Compound & Symmetry & Theory & Effective mass of electrons [m₀] \\
\hline
Fr2Cu2TiTe4 & C222 & r²SCAN+D3(BJ) & 0.75 \\